Calculated properties

Q: What does rev-vdW-DF2 give for a 2-atom Pt cluster on bare InP(110) (lowest form found, including any reaction with the surface) (remark: the same calculation in r2SCAN+rVV10 missed its lab check; may include a change of the surface itself; an atom lies within the surface; it reacts with the surface, and a lower structure may well be missing; the program warned about an electronic state)?
A: The E_b/n relative to isolated gas-phase atoms (positive = bound) is 5.75 eV.

Task: estimate the RPBE result for a regular Si-O bond near the HfO2/Si(001) interface (0.4 Å into the Si from interface 1, the upper (001) face of Si against HfO2, total charge 0, reaction: Si-O + H2O → Si-OH + H-O) (remark: one path at one site in one model; the bonds that change differ from those named; not checked against measurements).
Answer: IS energy referenced to the separated reactants, neutral site and gas-phase H2O 0.82 eV, transition-state energy, E_TS, with the bare neutral site and H2O in the gas phase as the energy zero 2.21 eV and final-state energy on the reaction path, measured from the unreacted neutral site and isolated H2O 1.39 eV

Task: estimate the ωB97X-D3(BJ) result for the gas-phase protolysis IrF6 + CH3SH → Ir(CH3S)F5 + HF.
Answer: Ir–F interatomic distance for the bond that reacts in the first reactant 1.83 Å, Mayer bond order of the reacting Ir-F bond in the first reactant 0.96, q_Hirshfeld(Ir) in the first reactant 0.87 e, H–S interatomic distance for the bond undergoing reaction in the second reactant 1.34 Å and Mayer bond order (MBO) of the reactive H–S bond in the second reactant 0.98

Task: estimate the binary-encounter-Bethe (BEB) theory on G0W0 levels//ωB97X-D3(BJ) result for gaseous In(dmae) (name: (2-dimethylaminoethoxo)indium) (remark: not checked against measurements).
Answer: electron-impact total ionization cross section (TICS) at 8 eV 0.0261 Å², electron-impact total ionization cross section (TICS) at 10 eV 0.691 Å², electron-impact total ionization cross section (TICS) at 12 eV 1.73 Å², electron-impact total ionization cross section (TICS) at 15 eV 3.63 Å², electron-impact total ionization cross section (TICS) at 20 eV 7.69 Å² and electron-impact total ionization cross section (TICS) at 30 eV 13.8 Å²

Task: estimate the CCSD(T)//ωB97X-D3(BJ) result for the gas-phase dissociation Hf(MeCp)Me → HfMe + MeCp (remark: not checked against measurements).
Answer: BDE(0 K) 4.30 eV

Q: What does harmonic transition-state theory on rev-vdW-DF2 give for the reaction Al(CH3)3* → Al(CH3)2* + CH3* on Al-terminated γ-TiAl(110) precovered with 4.4 N(CH3)2 per nm² (1.37 nm² cell) (remark: this method missed its lab check on clean surfaces' barriers; the saddle has no imaginary mode on a rigid slab; the layer rearranges into a higher form than its reference, and a lower one may exist)?
A: The log10 of the reactive sticking probability at 300 °C, assuming no blocking by the layer is -16.3.

Q: What does HISS give for the Si_2Ge≡Ge• dangling bond with added O, near the SiO2/relaxed Si0.5Ge0.5(001) interface (distance from interface 1 into the Si0.5Ge0.5: 0.9 Å) (remark: one site in one model; shallow levels aren't counted; a lower structure may be missing; the passivant also bonds to other atoms; its rebonding leaves an atom further out short of a bond)?
A: The charge state with minimum formation energy at the Si0.5Ge0.5 VBM is 1 e and the thermodynamically stable charge state at E_F = E_CBM in Si0.5Ge0.5 is -1 e.

Task: estimate the HSE06 ΔSCF on r²SCAN+rVV10 geometries result for an O atom (in C2H6GaO; bonded to C and Ga, and to Ga of the surface; accepting an H bond from O) of the adsorbed product of the step O-GaMe2* + N2O → O-GaMe(OMe)* + N2 (earlier: GaMe3 binds at O-H and loses Me as CH4) on hydroxylated (010) surface of β-Ga2O3 with OH densities of 5.8 nm⁻² (terminal) and 5.8 nm⁻² (bridging) (adsorption density 0.73 nm⁻²) (remark: its lab check passed, but had no case like this; the product may have lower forms).
Answer: O 1s BE (vs. E_vac of the adsorbate-free surface, one-point calibration to experiment) 537.10 eV and O 1s chemical shift referenced to the substrate's own O 1s line 1.34 eV

Task: estimate the PBEsol ΔSCF on r²SCAN+rVV10 geometries result for a C atom (in C8H13HfO; bonded to H, 2 C and Hf; one of 4 alike) of the adsorbed product of the step O-H* + Hf(MeCp)2Me(OMe) → O-Hf(MeCp)Me(OMe)* + MeCpH on (-111)-oriented monoclinic HfO2 after surface hydroxylation (2.3 × 10¹⁴ terminal and 2.3 × 10¹⁴ bridging OH groups/cm²) (adsorption density 0.76 nm⁻²) (remark: not checked against measurements; the product may have lower forms).
Answer: core-level C 1s binding-energy shift (relative to C bonded to H, 2 C and Hf in gaseous Hf(MeCp)2Me(OMe), a mean over 4 such atoms) -0.24 eV

Task: estimate the r²SCAN+rVV10 result for the etch step (*Ge)GeH3 + HF(g) + H2O(g) → *GeH + GeH3F(g) + H2O(g) (HF breaking the last Ge-Ge back bond, with H2O as the proton's relay) on H-covered Ge(111) with one adatom bound to each topmost Ge (1.25 nm² surface cell) (remark: its k-points omit Γ, so the gap may be too wide).
Answer: computed thin-slab bandgap (before the etch step, surface states included) 1.49 eV and computed HOMO–LUMO gap of the thin slab after the step (including surface states, any gaseous product removed) 1.49 eV

Q: What does RPBE//rev-vdW-DF2 give for Al-terminated Ni2Al3(10-11) with an adlayer of Al(CH3) (surface cell area 1.21 nm²) (remark: not checked against measurements; at best metastable in rev-vdW-DF2; a forced packing, past saturation)?
A: The average formation energy per adsorbate at a coverage of 11.6 nm⁻², relative to bulk Al and gas-phase CH4 and H2 is 1.24 eV.

Task: estimate the HSE06 hybrid DFT result for Ce at the Si position (Ce_{Si}) in β-silicon nitride (remark: less sure for a partly filled d or f shell; a charge may not be stable; the carriers may be the host's own; the host's gap may be too narrow; not checked against measurements).
Answer: ε(2-/3-) − E_v 5.67 eV and E_c − ε(2-/3-) 0.10 eV

Q: What does HSE06 hybrid DFT give for near-interface Al_Ga in an a-Al2O3/a-InGaZnO4 stack (2.2 Å into the a-InGaZnO4 from interface 1) (remark: one site in one model; a metastable level; includes a wider rearrangement of the stack; involves a charge at which the stack's own anions bond to each other; this method missed its lab check)?
A: The thermodynamic charge-state transition energy (+2/+1) measured from the valence band top of amorphous InGaZnO4 is 1.88 eV.

Q: What does PBEsol on HSE06 geometries give for the Fe-Zn pair (Fe_{Ga}–Zn_{Ga}) in hexagonal gallium(III) nitride (charge -1, spin 5/2, about Cs symmetry, nucleus: Fe with 4 N at 1.92 to 1.98 Å, part of the defect and with the most spin)?
A: The integrated spin magnetization in the atom's Voronoi volume is 3.811 electrons.

Q: What does rev-vdW-DF2 give for Ir(acac)(CO)2 adsorbed on Ir(211) precovered with 2.2 B per nm² (1.82 nm² cell, acac: acetylacetonate)?
A: The net atoms-in-molecules (AIM) charge of the adsorbate is -0.32 e, the work function change upon adsorption, ΔΦ is -0.37 eV and the highest harmonic wavenumber of the adsorbate is 3117 1/cm.

Q: What does HSE06 hybrid DFT give for interstitial O in non-crystalline InGaZnO4 (at a site where it rests at charge 0 as a peroxide ion, with O bonded to Ga at 1.85 Å, In at 2.28 Å, In at 2.29 Å, and O bonded to Zn at 1.96 Å, In at 2.22 Å, Fermi level at the conduction band minimum, against ½O2) (remark: a learned potential made the glass; not checked against measurements, and a related check on crystals missed; one site in one model; a lower form exists)?
A: The formation energy at charge -2 is -0.75 eV.

Task: estimate the harmonic transition-state theory on optB88-vdW//rev-vdW-DF2 result for the reaction Ni(acac)2* + H* → Ni(acac)* + Hacac* on Ni/Si-terminated NiSi(010) (axes b < a < c) (Hacac: acetylacetone (enol), acac: acetylacetonate) (remark: the same calculation in rev-vdW-DF2 missed its lab check on barriers; the surface itself rearranges; only an estimate, as no saddle converged).
Answer: log10 k_b (s⁻¹ per site, unit coverages) at 300 °C 3.6

Q: What does r²SCAN on r²SCAN+rVV10 geometries give for a surface O atom (bonded to H and Zn, and to Zn of the adsorbate; 0.6 Å above the adsorbate-free surface's top heavy atom) beside the adsorbed product of the step O-H* + ZnMe2 → O-ZnMe* + CH4 on hydroxylated wurtzite ZnO(0001) with a bridging OH density of 5.6 × 10¹⁴ cm⁻² (adsorption density 0.92 nm⁻²) (remark: the slab has an unscreened polarization field; the product may have lower forms)?
A: The ground-state partial charge on O from Bader analysis is -1.29 e and the Bader charge of O with the core hole (hole charge included) is -0.80 e.

Q: What does transition-state theory on ωB97M-V//r²SCAN+rVV10 give for the reaction O-SnCl3* + H2O → O-SnCl2(OH)* + HCl (co-reactant's ligand exchange; following O-H* + SnCl4 → O-SnCl3* + HCl; the grafted Sn is bonded to one O and one OH of the surface) on hydroxylated rutile SnO2(110) with 4.7 on-top OH and 4.7 bridging OH per square nanometre (1.29 nm² surface cell) (remark: r2SCAN+rVV10 missed its lab check on barriers; sensitive to the slab's thickness; the products lie above the transition state)?
A: The log₁₀ of the first-order rate constant for reaction from the adsorbed state, in s⁻¹, at 300 °C is 4.2 and the log₁₀ of the first-order rate constant for reaction from the adsorbed state, in s⁻¹, at 400 °C is 5.5.

Task: estimate the transition-state theory on RPBE//r²SCAN+rVV10 result for the etch step (*O)2SiF2 + H(g) → (*O)SiHF2 + *O• (H• breaking the Si-O back bond, from the Si side; once the site has reacted with 1 HF) on a-SiO2 (4.1 OH/nm²) (site with one Si initially coordinated to two F (1.57, 1.58 Å) and two O (1.60, 1.61 Å), cleavage of its 1.61 Å bond, 1.45 nm² surface cell) (remark: r2SCAN+rVV10 missed its lab check on barriers; a lower path may exist; one patch of a glass that a learned potential made; one site of one small amorphous model; semilocal DFT tends to lower or remove radicals' barriers; the saddle may be that of another motion; the surface is metastable, as it has a lower form; this method's largest rise lies between other states).
Answer: log10 of the rate of passage through the TS in s⁻¹ per free site from the gas-phase reactant at 1 Torr and 25 °C -27.4, log10 of the rate of passage through the TS in s⁻¹ per free site from the gas-phase reactant at 1 Torr and 250 °C -13.5 and log10 of the rate of passage through the TS in s⁻¹ per free site from the gas-phase reactant at 1 Torr and 600 °C -6.1

Task: estimate the r²SCAN+rVV10 result for the reaction Zr* + 4 CH3COOH(g) → Zr vacancy holding 4 H + Zr(CH3COO)4(g) at a top Zr atom (originally bonded to 6 O) on adsorbate-free m-ZrO2(-111) (1.33 nm² surface cell) (remark: this method missed its lab check on which materials etch).
Answer: overall energy of reaction per atom etched -2.10 eV

Q: What does HSE06 hybrid DFT give for N on O's site in amorphous In-Ga-Zn oxide (In:Ga:Zn = 1:4:1) (at an O site originally bonded to Ga at 1.85 Å, Ga at 1.91 Å, Ga at 2.01 Å) (remark: a learned potential made the glass; not checked against measurements, and a related check on crystals missed; a single hole may be bound too weakly; one site in one model; includes a lasting rearrangement of the glass)?
A: The E_c − ε(0/-) is 1.20 eV and the ε(0/-) − E_v is 1.49 eV.

Q: What does DD-PBE0 on HSE06 geometries give for Zn on C's site in C (Fd-3m) (charge +1, spin 3/2, about Td symmetry, nucleus: Zn with 4 C at 1.82 Å, part of the defect, 1.82 Å from the atom with the most spin)?
A: The zinc-67 nuclear quadrupole coupling constant (NQCC) is 0.00 MHz and the integrated spin magnetization in the atom's Voronoi volume is 0.338 electrons.

Task: estimate the LAK on r²SCAN geometries result for an O atom (bonded to 3 Ga and 1 Zn; 3.47 Å from the defect) at an O vacancy (charge +2; the missing O was bonded to 2 Ga and 1 Zn; nearest metals Zn at 1.6 Å, Ga at 2.2 Å, Ga at 2.6 Å, Zn at 3.2 Å and Ga at 3.3 Å) in Ga-Zn-O in the amorphous phase (Ga:Zn at. ratio 1:1) (remark: such values missed their lab check; a learned potential made the glass; includes a lasting rearrangement of the glass).
Answer: oxygen-17 quadrupolar coupling C_Q 2.37 MHz